Computed values

Cu₅AuPt₄ (P4/mmm); vdW-DF-C09; electronic density of states near the Fermi level (within about 0.2 eV): 0.682 states/eV per atom